Simulation summary

When an O atom (bonded to 1 In and 3 Zn; 3.89 Å from the defect) at interstitial H (charge -1; as a hydroxyl; nearest metals Zn at 2.5 Å, Zn at 2.5 Å, Ga at 2.7 Å, In at 2.9 Å and Ga at 3.0 Å) in amorphous InGaZnO4 is calculated with LAK on r²SCAN geometries (remark: such values missed their lab check; a learned potential made the glass; it may ionize in a larger cell; metals trap two of the electrons, and in HSE06 such forms are almost never as stable as charge +1), the quadrupole coupling C_Q of ¹⁷O is -2.17 MHz. We ran r²SCAN+rVV10//rev-vdW-DF2 on the surface step Al(C₂H₅)₃Cl* + RhCl₂* → Al(C₂H₅)₂Cl* + Rh(C₂H₅)Cl₂* on the Al/Rh-terminated (110) face of RhAl (remark: the same calculation in rev-vdW-DF2 missed its lab check; the saddle is only one stage's, and another may be higher; DFT didn't follow the whole path) and found that its activation barrier from the separately adsorbed reactants is 0.80 eV. When Bi substituting for W in amorphous W₂N (mean over sites) is calculated with PBEsol on r²SCAN geometries (remark: not checked against measurements; a learned potential made the glass; sites were chosen for an easy hop of the host's atom), the binding energy to a neighbouring W vacancy (positive if they attract) is 1.01 eV. When a substitutional Te dopant (Te_C) in cubic diamond (C) (charge -1, 1 unpaired electron, Te relaxed off the site) is calculated with r²SCAN, the displacement of Te from the lattice site is 0.57 Å.